With harmonic transition-state theory on RPBE//rev-vdW-DF2, we obtain for the dissociation of adsorbed CH3CH(CH3)OH into adsorbed CH3CH(CH3)O and H on CO-precovered Ru(0001) (9.8 CO per nm²) (slab area 1.02 × 10⁻¹⁴ cm² per cell) (remark: the barrier may be too high, as the path starts above the reactants' lowest state; any barrier to entering the layer is left out; may be too fast, as any rise to the separated fragments isn't counted) a log10 of the reaction probability per collision from the gas (300 °C, if the layer doesn't block it) of -20.0.
Calculations on the reaction HI* → H* + I* on Ir(111) precovered with 1.9 (Cp) per nm² (1.61 nm² cell) with harmonic transition-state theory on rev-vdW-DF2 (remark: this method missed its lab check on clean surfaces' barriers; the layer has a lower arrangement that the search missed; counts from the reactant's rearranged layer; the top may be too high, as its layer is in a higher form than the reactant's; any barrier to entering the layer is left out; the saddle is mainly another motion than the bond's breaking) yield a log10 of the reaction probability per collision from the gas (300 °C, if the layer doesn't block it) of -0.2.
With harmonic transition-state theory on r2SCAN+rVV10//rev-vdW-DF2, we obtain for the reaction Rh(MeCp)(chd)* → Rh(cyclo[CH2CHCHCHCHCH])(MeCp)* + H* on Rh(111) precovered with 7.6 O per nm² (1.57 nm² cell, chd: 1,3-cyclohexadiene) (remark: the same calculation in rev-vdW-DF2 missed its lab check on clean surfaces' barriers; the layer has a lower arrangement that the search missed; the layer rearranges into a higher form than its reference, and a lower one may exist; the search may have missed a lower arrangement of the layer; any barrier to entering the layer is left out; the slab's lower magnetic state isn't used; may be too fast, as any rise to the separated fragments isn't counted) a log10 of the reaction probability per collision from the gas (300 °C, if the layer doesn't block it) of 0.0.
Calculations on the dissociation of adsorbed HCHO into adsorbed CH2 and O on (CH3)3CN-precovered Mo(110) (2.9 (CH3)3CN per nm²) (slab area 1.75 × 10⁻¹⁴ cm² per cell) with harmonic transition-state theory on rev-vdW-DF2 (remark: this method missed its lab check on clean surfaces' barriers; any barrier to entering the layer is left out) yield a log10 of the reaction probability per collision from the gas (300 °C, if the layer doesn't block it) of 0.0.